DFT results

Crystal & Functional & Terrace diffusion barrier [eV] & Common logarithm of the number of islands per square centimeter & Share of the seed surface remaining bare after 1 ML of growth [%] & Atoms incorporated in the seed via site exchange [%] \\
\hline
Cu deposited on Cu(100) at 380 K at a rate of 0.5 ML/s & VASP (PBE) & 0.547 & 12.51 & 27.7 & 0.0 \\